Calculated properties

When the reaction O-H* + RuCpEt(CO)2 → O-Ru(C5H5)(CO)2* + C2H6 (RuCpEt(CO)2 = dicarbonyl(cyclopentadienyl)(ethyl)ruthenium) at a full inhibitor layer of acetic acid (bound by AcOH + OH* → C2H3O2* + H2O; 3.4 per nm²) on amorphous SiO2 with 4.1 OH per nm² (1.45 nm² cell, gas at 10 Pa) is calculated with transition-state theory on ωB97M-V//r2SCAN+rVV10 (remark: not checked against measurements; a higher saddle may lie on the way; a spectator ligand has slipped on or left its metal; an unconfirmed saddle; one patch of a glass that a learned potential made; the separated products may be too high; the slab has a lower form; with estimated vibrations), the log₁₀ of the net reaction rate per surface site (s⁻¹) at 150 °C, side reactions ignored is -32.7, the log₁₀ of the net reaction rate per surface site (s⁻¹) at 250 °C, side reactions ignored is -26.7 and the log₁₀ of the net reaction rate per surface site (s⁻¹) at 350 °C, side reactions ignored is -22.6. We ran transition-state theory on rev-vdW-DF2//r2SCAN+rVV10 on the reaction Cl* + Hf(MeCp)2Me(OMe) → OMe* + Hf(MeCp)2MeCl (Hf(MeCp)2Me(OMe) = methoxo(methyl)bis(methylcyclopentadienyl)hafnium) on chlorinated m-HfO$_2$($\bar{1}$11) (2.3 terminal Cl/nm², 6.9 bridging Cl/nm²) (1.31 nm² cell, gas at 10 Pa) (remark: this method missed its lab check on sticking probabilities; includes the strain of a crowded layer; with estimated vibrations) and found that its log₁₀ of the net reaction rate per surface site (s⁻¹) at 150 °C, side reactions ignored is -19.3, its log₁₀ of the net reaction rate per surface site (s⁻¹) at 250 °C, side reactions ignored is -16.5, its log₁₀ of the net reaction rate per surface site (s⁻¹) at 350 °C, side reactions ignored is -14.5 and its log₁₀ of the net reaction rate per surface site (s⁻¹) at 450 °C, side reactions ignored is -13.0. When the reaction Hf(MeCp)2Me2 → C14H19Hf* + H* (by C-H scission; Hf(MeCp)2Me2 = dimethylbis(methylcyclopentadienyl)hafnium) at a full inhibitor layer of acetic acid (bound by AcOH → C2H3O2* + ½ H2; 7.4 per nm²), less one molecule per cell, on bare (110) face of tungsten (1.48 nm² cell, gas at 10 Pa) is calculated with transition-state theory on rev-vdW-DF2//r2SCAN+rVV10 (remark: not checked against measurements; a product has no bond to the surface, and might desorb; assumes that the H is carried off; its electronic state is in doubt; with estimated vibrations), the log₁₀ of the net reaction rate per surface site (s⁻¹) at 150 °C, side reactions ignored is -27.3, the log₁₀ of the net reaction rate per surface site (s⁻¹) at 250 °C, side reactions ignored is -22.7 and the log₁₀ of the net reaction rate per surface site (s⁻¹) at 350 °C, side reactions ignored is -19.5. We ran transition-state theory on r2SCAN+rVV10 on the reaction Mo(CO)6 → Mo(CO)5* + CO at a full inhibitor layer of octylphosphonic acid (bound by OctPO3H2 → OctPO3H2*; 4.5 per nm²), less one molecule per cell, on amorphous Al$_2$O$_3$ film surface with an areal OH density of 7.2/nm² (1.11 nm² cell, gas at 10 Pa) (remark: not checked against measurements; a higher saddle may lie on the way; an unconfirmed saddle; one patch of a glass that a learned potential made; the reference layer relaxed to a lower form; the separated products may be too high; the slab has a lower form; with estimated vibrations) and found that its log₁₀ of the net reaction rate per surface site (s⁻¹) at 150 °C, side reactions ignored is -22.6, its log₁₀ of the net reaction rate per surface site (s⁻¹) at 250 °C, side reactions ignored is -18.4 and its log₁₀ of the net reaction rate per surface site (s⁻¹) at 350 °C, side reactions ignored is -15.4.